According to DFT (r2SCAN), Ru substituting for Ir in IrO2 (space group P42/mnm) (1 in 8) has a near-Fermi-level density of states (DOS, window half-width ≈ 0.4 eV) of 0.463 states/eV per atom.
According to r2SCAN+rVV10, VPd3 (space group Pm-3m) has a near-Fermi-level density of states (DOS, window half-width ≈ 0.4 eV) of 0.892 states/eV per atom, a spin polarization P close to the Fermi level of 55.78 % and a largest on-site spin moment of 1.797 Bohr magnetons.
According to r2SCAN+SOC, K2NaBi(10-10) (space group P6_3/mmc) (9.8 Å film) (remark: doubtful: it includes the strain energy of another functional's geometry) has a surface energy γ of 0.4 J m-2.
According to DFT-PBEsol, Ta4AuC2P (space group P-6m2) has a near-Fermi-level density of states (DOS, window half-width ≈ 0.4 eV) of 0.366 states/eV per atom.
According to DFT-PBEsol, NbCo3(001) (space group Pmmn) (9.0 Å film) (remark: doubtful) has a magnetization M of 0.5 Bohr magnetons per atom.
According to DFT (LDA), HgZn2S3 (space group P3m1) has a calculated minimum direct band gap of 0.758 eV.
According to PET-MAD-S 1.6 (machine-learned potential), MgBe3Po4 (space group P-43m) has a bulk modulus B of 42 GPa.
At the r2SCAN+rVV10 level, Zr4NiGa(100) (space group I422) (13.3 Å film) shows an E_vac − E_F of 3.1 eV.
According to DFT-PBEsol, LiCdInSe3(010) (space group Cm) (4.2 Å film) has a calculated minimum direct band gap of 2.169 eV.
According to BEEF-vdW, the (11-20) facet of Cr2GaC (chromium gallium carbide) (space group R3m) (8.5 Å film) has a near-Fermi-level density of states (DOS, window half-width ≈ 0.2 eV) of 0.674 states/eV per atom, a spin polarization P close to the Fermi level of 23.29 % and a largest on-site spin moment of 2.371 Bohr magnetons.
According to Hartree-Fock, a neutral As vacancy (site 4 of 8) in In7AlAs8 (space group R3m) (48-atom cell) has a largest on-site spin moment of 0.185 Bohr magnetons.
At the PET-OMAD-S (machine-learned potential) level, CaYTeSe(11-20) (space group R3m) (6.3 Å film) shows a surface energy γ of 0.8 J m-2.